Calculated properties

BiRhBr6 (C2), sheet, 1 layer; DFT-LDA; electron affinity: 4.99 eV
CsRb2LaF6 (C2/m), (010) surface, 14.0 Å film; DFT (PBEsol); electron affinity: 1.58 eV
MgHN (Ama2, no. 40), (110)-oriented surface, 8.8 Å film; HSE06 hybrid DFT; electron affinity: 2.00 eV
HfPt4S2Se8 (Cm, no. 8), 2D sheet, 1 layer; r2SCAN+D3(BJ); electron affinity: 4.62 eV